Simulation summary

The neutral point defect Ag_i in orthorhombic Au2Ag in Cmcm, No. 63 (36-atom cell) was studied in DFT (PBEsol) (remark: doubtful), where its DOS near EF (about ±0.4 eV) equals 0.263 states/eV per atom.
The neutral point defect Ta_Zr in trigonal ZrTaSeTe3 in P3m1, No. 156 (24-atom cell) was studied in TM, where its DOS near EF (about ±0.4 eV) equals 0.499 states/eV per atom.
Within DFT (PBEsol), the neutral point defect Cu_Ni in cubic ScNi4Cu in F-43m, No. 216 (24-atom cell) is found to have a DOS near EF (about ±0.4 eV) of 0.931 states/eV per atom.
Within DFT (PBEsol), the point defect Al_Si in hexagonal Co3Si in P6_3/mmc, No. 194 (1 in 6) is found to have a DOS near EF (about ±0.4 eV) of 1.368 states/eV per atom, a spin polarisation near the Fermi level of -41.32 %, a M_tot per cell of 16.82 μ_B and a max. atomic spin moment ms of 1.016 μ_B.
Within hybrid DFT (HSE06), a neutral Al-on-As antisite (next to 6 In) in In3AlAs4 in R-3m (32-atom cell) is found to have a DOS near EF (about ±0.4 eV) of 0.339 states/eV per atom.
Within DFT (PBEsol), a neutral Sr vacancy in Sr2Pd4GeBi3 in P-4m2 (30-atom cell) is found to have a DOS near EF (about ±0.4 eV) of 0.519 states/eV per atom.
Within DFT (r2SCAN), a neutral S vacancy in Pd3In2S2 in R-3m (28-atom cell) is found to have a DOS near EF (about ±0.4 eV) of 0.433 states/eV per atom.
A neutral P vacancy (3-fold site) in Ca2Ni3P4 in P-4m2 (36-atom cell) was studied in hybrid DFT (HSE06), where its DOS near EF (about ±0.4 eV) equals 0.363 states/eV per atom.